Simulation summary

zinc-blende BP in F-43m, Ta on B's site, charge +2, Ta relaxed off the site, no free-carrier scattering by HSE06 (partly with r2SCAN force constants) + T-matrix and Boltzmann transport (remark: the same calculation in r2SCAN missed its lab check on dopants that give free carriers; rough, as it's largely extrapolated to long waves; from a small supercell, whose images affect the defect strongly) => phonon thermal conductivity at 300 K and a defect density of 1 × 10²¹ cm⁻³ 27.0 W/m-K
c-silicon, interstitial Si, charge +1, spin 1/2, about C3v symmetry, nucleus: Si with 4 Si at 2.35 to 2.39 Å, 5.19 Å from the atom with the most spin by HSE (remark: this charge is never the stable one; rough, as it's sensitive to the k-mesh; the isotropic part lacks core polarization) => A_iso(²⁹Si) -10.5 MHz, ²⁹Si dipolar hyperfine coupling T (A∥ = a_iso + 2T) -1.74 MHz
β-phase Si3N4 (0001) surface functionalized with NH2 at 6.0 groups/nm² and NH at 6.0 groups/nm², etch step (*N)2TiF2 + HF(g) → (*N)TiF3 + *NH (HF breaking the Ti-N back bond; once the site has reacted with 1 HF; Ti in place of the reacting Si atom; the site also has a dative bond to *NH2), 1.50 nm² cell by HSE06-D3(BJ)//r2SCAN+rVV10 (remark: not checked against measurements; other bonds change too) => energy change on forming the product from the separated reactants at the most favourable site identified -1.46 eV
gaseous RuH(CH3)(tmm)(CO)2, tmm: trimethylenemethane by PW6B95-D3(BJ)//ωB97X-D3(BJ) (remark: a species has a lower, rearranged form) => singlet–triplet gap (ET − ES) 18.8 kJ/mol